Calculated properties

1. film of hexagonal WC(10-10) on tetragonal SmSF(001): r²SCAN+rVV10 with HSE06 band edges (remark: this method failed a lab check: a barrier's change between two metals on one substrate; 4f levels left out) Ec − EF at the interface -0.09 eV, EF − Ev at the interface 2.12 eV
2. film of face-centered cubic Au(111) on orthorhombic SrCaGe(100): r²SCAN+rVV10 with HSE06 band edges (remark: this method failed a lab check: a barrier's change between two metals on one substrate) Ec − EF at the interface 0.74 eV, EF − Ev at the interface 0.12 eV